1. Sn2GeSi3N8 (space group Cc): PBEsol average electronic part of the relative permittivity 5.116, isotropically averaged refractive index n(λ → ∞) 2.262
2. Cs$_2$KLi$_3$Se$_3$O$_{12}$ (space group Imm2): r2SCAN+D3(BJ)-ATM average electronic part of the relative permittivity 2.268, isotropically averaged refractive index n(λ → ∞) 1.506
3. Ca$_3$MgNb$_2$N$_6$ (space group P1): PBEsol average electronic part of the relative permittivity 6.576, isotropically averaged refractive index n(λ → ∞) 2.564
4. Li$_2$BaSrSb$_2$ (space group P$\bar{3}$m1): LDA (remark: doubtful) average electronic part of the relative permittivity 10.64, isotropically averaged refractive index n(λ → ∞) 3.262
5. TiGe$_2$O$_6$ (space group C222): PBEsol average electronic part of the relative permittivity 2.958, isotropically averaged refractive index n(λ → ∞) 1.720
6. LiAgAl2Se4 (space group I-4): PBEsol average electronic part of the relative permittivity 6.114, isotropically averaged refractive index n(λ → ∞) 2.473, Δn (n$_e$ − n$_o$) -0.015
7. B1 MgSe: PBEsol average electronic part of the relative permittivity 6.635, isotropically averaged refractive index n(λ → ∞) 2.576, Δn (n$_e$ − n$_o$) 0.000 [expt.: electronic permittivity 5.95 (rock-salt), refractive index 2.44 (rock salt, at 589 nm)]
8. Cs2Ca2PAs (space group P4mm): PBEsol average electronic part of the relative permittivity 6.163, isotropically averaged refractive index n(λ → ∞) 2.482
9. K3CdH5 (space group I4/mcm): PBEsol average electronic part of the relative permittivity 3.200, isotropically averaged refractive index n(λ → ∞) 1.789, Δn (n$_e$ − n$_o$) 0.025
10. MgCdZnSeS$_2$ (space group C2): PBEsol average electronic part of the relative permittivity 5.765, isotropically averaged refractive index n(λ → ∞) 2.401
11. LiTaCoAl (space group F$\bar{4}$3m): LDA (remark: doubtful) average electronic part of the relative permittivity 24.92, isotropically averaged refractive index n(λ → ∞) 4.992
12. BeCdZnTe$_3$ (space group P3m1): PBEsol (remark: doubtful) average electronic part of the relative permittivity 8.564, isotropically averaged refractive index n(λ → ∞) 2.926